First-principles data

Q: What does optB88-vdW//rev-vdW-DF2 give for the reaction Al(N(CH3)2)3* → Al(N(CH3)2)2* + N(CH3)2* on Al-terminated RuAl(100) precovered with 14.9 Al per nm² (1.61 nm² cell) (remark: the same calculation in rev-vdW-DF2 missed its lab check on clean surfaces' barriers; the surface itself rearranges; the layer is metastable)?
A: The activation barrier from the adsorbed reactant is 0.98 eV.

Task: estimate the RPBE//rev-vdW-DF2 result for bond cleavage in (CH₃)₃CNH₂* to yield CH₃C(CH₂)(CH₃)NH₂* and H* on Ir(111) with an acetylacetonate adlayer of 3.1 ligands nm⁻² (1.61 nm² cell, acac: acetylacetonate) (remark: the layer rearranges into a higher form than its reference, and a lower one may exist; the layer has a lower arrangement that the search missed; the search may have missed a lower arrangement of the layer; the reactant is unbound in this method, so this means little).
Answer: activation barrier from the adsorbed reactant 0.76 eV

Q: What does optB88-vdW//rev-vdW-DF2 give for the bond-breaking step HCOOH* → COOH* + hydrogen adatom on molybdenum (321) with a preadsorbed CH₂CHCH₂ density of 2.7 nm⁻² (1.11 nm² cell) (remark: the same calculation in rev-vdW-DF2 missed its lab check on clean surfaces' barriers; the barrier may be too high, as the path starts above the reactants' lowest state)?
A: The activation barrier from the adsorbed reactant is 0.64 eV, the reverse activation barrier from the separately adsorbed products is 1.18 eV and the energy of the transition state less that on the clean surface, both relative to the gas is 0.36 eV.

Q: What does rev-vdW-DF2 give for the elementary step CF₂O* + * → CF₂* + O* on Rh(100) (remark: this method missed its lab check)?
A: The activation barrier from the adsorbed reactant is 0.89 eV and the energy of the transition state relative to the gas-phase reactant is 0.14 eV.

Q: What does rev-vdW-DF2 give for the reaction NiCp(NO)* → Ni(Cp)* + NO* on Al/Ni-terminated NiAl(110) precovered with 10.7 H per nm² (0.94 nm² cell) (remark: this method missed its lab check on clean surfaces' barriers; the layer rearranges into a higher form than its reference, and a lower one may exist; the barrier may be too high, as the path starts above the reactants' lowest state)?
A: The activation barrier from the adsorbed reactant is 0.95 eV.

Q: What does RPBE//rev-vdW-DF2 give for CH₃C(CH₂)N(ads) → CH₃CN(ads) + CH₂(ads) on CoSi₂(111) (Si termination, Si precoverage 16.1 nm⁻²) (1.12 nm² cell)?
A: The activation barrier from the adsorbed reactant is 2.00 eV, the reverse activation barrier from the separately adsorbed products is 0.61 eV and the energy of the transition state less that on the clean surface, both relative to the gas is 0.48 eV.

Task: estimate the r2SCAN+rVV10//rev-vdW-DF2 result for the elementary step CH₃OH* → CH₃* + OH* on Ru(0001) at an O precoverage of 5.9 nm⁻² (1.02 nm² cell) (remark: the same calculation in rev-vdW-DF2 missed its lab check on clean surfaces' barriers).
Answer: activation barrier from the adsorbed reactant 2.10 eV, reverse activation barrier from the separately adsorbed products 2.08 eV, energy of the transition state relative to the gas-phase reactant 0.90 eV and energy of the transition state less that on the clean surface, both relative to the gas -0.01 eV

Task: estimate the optB88-vdW//rev-vdW-DF2 result for cyclo[CH₂CH₂CH₂CH₂CH₂CH₂CHCH]* → cyclo[CH₂CH₂CH₂CHCH₂CH₂CHCH]* + H* on Al/Cu-terminated θ-CuAl₂(101) (remark: the same calculation in rev-vdW-DF2 missed its lab check).
Answer: activation barrier from the adsorbed reactant 1.63 eV and energy of the transition state relative to the gas-phase reactant 0.85 eV

Q: What does optB88-vdW//rev-vdW-DF2 give for the reaction cyclo[C(CH2CH3)CH2CH2CHCH]* → EtCpH* + H* on Al-terminated Ni2Al3(10-11) (EtCpH: 1-ethylcyclopentadiene) (remark: the same calculation in rev-vdW-DF2 missed its lab check)?
A: The activation barrier from the adsorbed reactant is 1.10 eV.

Q: What does rev-vdW-DF2 give for the reaction SiHCl₃* → SiCl₃* + H* on Ni/Si-terminated NiSi(111) precovered with 1.9 (EtCp) per nm² (1.54 nm² cell) (remark: this method missed its lab check on clean surfaces' barriers; the saddle is mainly another motion than the bond's breaking)?
A: The activation barrier from the adsorbed reactant is 0.30 eV.

Task: estimate the RPBE//rev-vdW-DF2 result for decomposition of Mo(CO)₆* to Mo(CO)₅* + CO* on t-MoSi₂(112) with Si termination and a precoverage of 4.8 H/nm² (1.65 nm² cell) (remark: the reactant is unbound in this method, so this means little).
Answer: activation barrier from the adsorbed reactant 1.55 eV

Q: What does rev-vdW-DF2 give for the reaction SiHCl3* → SiCl3* + H* on Si-terminated TaSi2(10-12) precovered with 7.9 CH3O per nm² (1.53 nm² cell) (remark: this method missed its lab check on clean surfaces' barriers; the surface itself rearranges; the layer rearranges into a lower form than its reference; an adsorbed state may be short-lived; the layer has a lower arrangement that the search missed; counts from the reactant's rearranged layer; the search may have missed a lower arrangement of the layer; may include a further rebuilding of the surface; the barrier may be too low, as DFT didn't follow the whole path)?
A: The activation barrier from the adsorbed reactant is 0.58 eV.

Q: What does RPBE//rev-vdW-DF2 give for the elementary step PF₃* + * → PF₂* + F* on Pt(111)?
A: The activation barrier from the adsorbed reactant is 1.49 eV and the energy of the transition state relative to the gas-phase reactant is 0.42 eV.